## Sc4Al3Cu (Im-3m)
MACE-MPA-0 (machine-learned potential) results
remark: doubtful: the cell and its end members may not have kept one structure
excess enthalpy over a mechanical mixture of Pm-3m ScCu and Pm-3m ScAl: 6.587 meV atom⁻¹